Within PET-OMat-S (machine-learned potential), Au3Zn2Cu6 (C2/m) is found to have a polycrystalline shear wave velocity of 1.575 km/s and a Debye temperature from elastic constants of 220.1 K.
Within HISS, the (101) face of tetragonal CaWO4 (9.5 Å slab) is found to have a computed minimum direct band gap of 6.839 eV.
Within HISS+SOC, the (100) face of Na2UO4 (Pbam, orthorhombic) (14.2 Å slab) is found to have a computed minimum direct band gap of 4.256 eV.
The (100) face of Mg4MnSTe4 (I-4, tetragonal) (9.8 Å slab) was studied in DFT (r2SCAN), where its magnetization M equals 0.50 Bohr magnetons per atom.
Within DFT (LDA), Ti2Ni3 (Cmcm) is found to have a computed band gap of 0.00 eV.
Within hybrid DFT (HSE06), the (001) face of Ti2Ta2Zn (Fmmm, orthorhombic) (11.0 Å slab) is found to have a density of states within about 0.2 eV of the Fermi energy of 0.780 states/eV per atom.
Within r2SCAN+D3(BJ)+SOC, the (11-20) face of SrIn2N2 (P6_3/mmc, hexagonal) (3.5 Å slab) is found to have a γ_surf of 0.99 J m⁻².
Within r2SCAN+rVV10, the (110) surface of AcSCl (F-43m) (17.2 Å film) is found to have an ionization potential (IP) of 5.17 eV.
Within DFT (r2SCAN), a neutral Pd antisite on the W site in Mg2WPd9 (P4/mmm, tetragonal) (supercell size: 48 atoms) is found to have a density of states within about 0.4 eV of the Fermi energy of 0.748 states/eV per atom.
Within hybrid DFT (HSE06), the (10-10) face of Mg3La3Au2In (P-62m, hexagonal) (13.1 Å slab) (remark: doubtful: it includes the strain energy of another functional's geometry) is found to have a γ_surf of 1.02 J m⁻².
The (001) surface of NiSb2 (Pa-3) (12.4 Å film) was studied in hybrid DFT (HSE06), where its density of states within about 0.2 eV of the Fermi energy equals 0.263 states/eV per atom.
Within hybrid DFT (HSE06), the (110) face of Ti2NbIn (Fm-3m, cubic) (11.6 Å slab) is found to have a computed band gap of 0.00 eV.
Within TASK, the (0001) face of Fe2Co2Al (R-3m, rhombohedral) (8.3 Å slab) is found to have a density of states within about 0.2 eV of the Fermi energy of 0.620 states/eV per atom, a spin polarization near EF of -53.96 % and a largest local magnetic moment (spin contribution) of 3.145 μB.
Within DFT (r2SCAN), Co5Pd4Ni3 (Cm, monoclinic) is found to have a density of states within about 0.4 eV of the Fermi energy of 0.967 states/eV per atom, a spin polarization near EF of -73.28 % and a largest local magnetic moment (spin contribution) of 2.036 μB.
Within DFT (r2SCAN), V3CoNi2Si3 (P3m1, trigonal) is found to have a density of states within about 0.2 eV of the Fermi energy of 0.775 states/eV per atom.
Within DFT-PBEsol, Ni at the Cu position (site 1 of 2) in Zr2PtPdCu2In2 (P-4m2, tetragonal) (substituted fraction x = 1/8) is found to have a substitution energy of -0.09 eV.
Se at the Ga position in spinel ZnGa2O4 (substituted fraction x = 1/8) was studied in hybrid DFT (HSE06), where its lattice parameter a equals 8.421 Å, its average of the 6 shortest interatomic distances from the doping site equals 2.177 Å and its relative change in volume per atom equals 3.023 %.
Within DFT (LDA), the (001) face of HfPt2Cu (Pmmn, orthorhombic) (9.6 Å slab) is found to have a density of states within about 0.2 eV of the Fermi energy of 0.355 states/eV per atom.
RbNbI6 (R-3, rhombohedral) was studied in DFT (r2SCAN), where its single-crystal elastic constant C44 equals 6.94 GPa, its VRH Poisson's ratio equals 0.308, its polycrystalline longitudinal sound velocity equals 1.756 km/s, its polycrystalline shear wave velocity equals 0.924 km/s and its Debye temperature from elastic constants equals 88.11 K.
W4Mo2C3 (Cm, monoclinic) was studied in DFT-PBEsol, where its Debye temperature from elastic constants equals 496.8 K.
Si substituting for As in SrCaCu2As2 (P-3m1) (1 in 8) was studied in hybrid DFT (HSE06) (remark: doubtful: it includes the strain energy of another functional's geometry), where its substitution energy equals 1.84 eV.
Sb at the Si position in La2Cr2CSi2 (I4/mmm, tetragonal) (25% Sb doping) was studied in DFT (r2SCAN), where its density of states within about 0.4 eV of the Fermi energy equals 0.835 states/eV per atom.
A sheet of WTe2 (P-6m2, hexagonal) (thickness of 3 layers) was studied in r2SCAN+rVV10, where its average nearest-neighbour interatomic distance equals 2.722 Å, its thickness t measured between outermost atomic centres equals 18.06 Å and its mean interlayer distance equals 7.231 Å.
Be at the Si position (site 2 of 2) in SiSe2 (P2_1/c, monoclinic) (substituted fraction x = 1/8) was studied in r2SCAN+rVV10, where its substitution energy equals 1.05 eV.